First-principles data

Formula & Symmetry & System & Method & Remark & Result \\
\hline
Au2Mn & Immm, No. 71 & in the MnPt2 lattice & PBEsol+DMFT & - & long-time d-shell moment in the paramagnet (maximum over sites) 3.717 μB; largest instantaneous d-electron local moment 3.826 μB \\
Au5Mo & Cmmm, No. 65 & - & PBEsol+DMFT & not the ground state & long-time d-shell moment in the paramagnet (maximum over sites) 2.468 μB; largest instantaneous d-electron local moment 2.951 μB \\
NbO6Pb2Ti & P4/mmm, No. 123 & +1% biaxial strain parallel to (001) & PBEsol+DMFT & - & long-time d-shell moment in the paramagnet (maximum over sites) 0.171 μB; largest instantaneous d-electron local moment 1.458 μB; m*/m_band 1.235 \\
FeInLa3 & P4mm, No. 99 & - & PBEsol+DMFT & - & long-time d-shell moment in the paramagnet (maximum over sites) 0.145 μB; largest instantaneous d-electron local moment 1.676 μB; m*/m_band 1.077 \\
Fe3Ni & P63/mmc & - & PBEsol+DMFT & not the ground state & long-time d-shell moment in the paramagnet (maximum over sites) 1.803 μB; largest instantaneous d-electron local moment 2.406 μB; m*/m_band 4.115 \\
beta-MnNi & - & ε_[111] = +4.5%, uniaxial & PBEsol+DMFT & - & long-time d-shell moment in the paramagnet (maximum over sites) 3.686 μB; largest instantaneous d-electron local moment 3.809 μB \\
Au9NbV2 & P-3m1, No. 164 & - & PBEsol+DMFT & - & long-time d-shell moment in the paramagnet (maximum over sites) 3.340 μB; largest instantaneous d-electron local moment 3.497 μB \\
O4PtRu & Cmmm, No. 65 & - & PBEsol+DMFT & - & long-time d-shell moment in the paramagnet (maximum over sites) 1.280 μB; largest instantaneous d-electron local moment 1.854 μB \\
TiAl4 & R-3m & - & PBEsol+DMFT & - & long-time d-shell moment in the paramagnet (maximum over sites) 0.174 μB; largest instantaneous d-electron local moment 1.650 μB; m*/m_band 1.113 \\
Co3Ga2InSc6 & Cmmm, No. 65 & - & PBEsol+DMFT & - & long-time d-shell moment in the paramagnet (maximum over sites) 0.462 μB; largest instantaneous d-electron local moment 1.487 μB; m*/m_band 1.529 \\
Fe3LiNa2O6 & C2/m, No. 12 & - & PBEsol+DMFT & - & long-time d-shell moment in the paramagnet (maximum over sites) 4.727 μB; largest instantaneous d-electron local moment 4.752 μB \\
rhombohedral LiNbO3 & R3c, No. 161 & -1% biaxial strain parallel to (11-20) & PBEsol+DMFT & - & long-time d-shell moment in the paramagnet (maximum over sites) 0.034 μB; largest instantaneous d-electron local moment 1.360 μB \\
OSe2VY & C2/m, No. 12 & - & PBEsol+DMFT & - & long-time d-shell moment in the paramagnet (maximum over sites) 2.200 μB; largest instantaneous d-electron local moment 2.494 μB \\
CuO3Si & Pmma, No. 51 & +0.5% biaxial strain parallel to (001) & PBEsol+DMFT & not the ground state & long-time d-shell moment in the paramagnet (maximum over sites) 0.858 μB; largest instantaneous d-electron local moment 0.937 μB \\
LiPRhSc & F-43m, No. 216 & - & PBEsol+DMFT & - & long-time d-shell moment in the paramagnet (maximum over sites) 0.025 μB; largest instantaneous d-electron local moment 1.153 μB \\
MoO6Y3 & R-3, No. 148 & - & PBEsol+DMFT & - & long-time d-shell moment in the paramagnet (maximum over sites) 2.774 μB; largest instantaneous d-electron local moment 2.940 μB \\
GeNi & P4/nmm, No. 129 & -4.5% biaxial strain parallel to (110) & PBEsol+DMFT & - & long-time d-shell moment in the paramagnet (maximum over sites) 0.040 μB; largest instantaneous d-electron local moment 0.967 μB; m*/m_band 1.149 \\
AuPd3 & I4/mmm, No. 139 & -2.25% (100) biaxial strain, out-of-plane dimension fixed & PBEsol+DMFT & - & long-time d-shell moment in the paramagnet (maximum over sites) 0.105 μB; largest instantaneous d-electron local moment 0.693 μB; m*/m_band 1.183 \\
Heusler Co2MnGa & Fm-3m & +2% biaxial strain in the (111) plane, other dimensions held & PBEsol+DMFT & - & long-time d-shell moment in the paramagnet (maximum over sites) 3.380 μB; largest instantaneous d-electron local moment 3.575 μB \\
GaNb2Sb3 & P-4m2, No. 115 & - & PBEsol+DMFT & - & long-time d-shell moment in the paramagnet (maximum over sites) 0.111 μB; largest instantaneous d-electron local moment 1.734 μB; m*/m_band 1.083 \\
MgMoO6Te & P312, No. 149 & in the MgMnTeO6 lattice & PBEsol+DMFT & - & long-time d-shell moment in the paramagnet (maximum over sites) 0.000 μB; largest instantaneous d-electron local moment 1.609 μB \\
C40 CrSi2 & P6222 & -1.5% biaxial strain in the (0001) plane & PBEsol+DMFT & - & long-time d-shell moment in the paramagnet (maximum over sites) 0.000 μB; largest instantaneous d-electron local moment 1.794 μB \\
Co2Ta3W & Fmm2, No. 42 & -1.5% biaxial strain parallel to (001) & PBEsol+DMFT & - & long-time d-shell moment in the paramagnet (maximum over sites) 0.075 μB; largest instantaneous d-electron local moment 1.438 μB; m*/m_band 1.075 \\
Mn2Sb & P4/nmm, No. 129 & - & PBEsol+DMFT & not the ground state & long-time d-shell moment in the paramagnet (maximum over sites) 3.027 μB; largest instantaneous d-electron local moment 3.307 μB \\
Co2MgScY & I-4m2, No. 119 & - & PBEsol+DMFT & - & long-time d-shell moment in the paramagnet (maximum over sites) 0.243 μB; largest instantaneous d-electron local moment 1.408 μB; m*/m_band 1.260 \\
Au3Nb & P63/mmc, No. 194 & - & PBEsol+DMFT & - & long-time d-shell moment in the paramagnet (maximum over sites) 0.490 μB; largest instantaneous d-electron local moment 1.872 μB; m*/m_band 1.283 \\
Fe2MnSi & Fm-3m, No. 225 & +3.6% shear deformation between [110] and [001] & PBEsol+DMFT & - & long-time d-shell moment in the paramagnet (maximum over sites) 2.697 μB; largest instantaneous d-electron local moment 3.037 μB \\
CN2TiW2 & P3m1, No. 156 & - & PBEsol+DMFT & - & long-time d-shell moment in the paramagnet (maximum over sites) 0.159 μB; largest instantaneous d-electron local moment 1.498 μB; m*/m_band 1.131 \\
B2 AlRu & Pm-3m, No. 221 & - & PBEsol+DMFT & - & long-time d-shell moment in the paramagnet (maximum over sites) 0.128 μB; largest instantaneous d-electron local moment 1.408 μB; m*/m_band 1.197 \\
Ba2CoCu2O2Se2 & I4/mmm, No. 139 & - & PBEsol+DMFT & - & long-time d-shell moment in the paramagnet (maximum over sites) 2.703 μB; largest instantaneous d-electron local moment 2.756 μB \\
Rh2NiCu4 & I4/mmm & on the lattice of Rh2NiZn4 & PBEsol+DMFT & - & long-time d-shell moment in the paramagnet (maximum over sites) 0.562 μB; largest instantaneous d-electron local moment 1.168 μB; m*/m_band 1.696 \\
Cd2ClI5Mn & Cm, No. 8 & ε_[100] = -1.5%, uniaxial & PBEsol+DMFT & - & long-time d-shell moment in the paramagnet (maximum over sites) 4.868 μB; largest instantaneous d-electron local moment 4.881 μB \\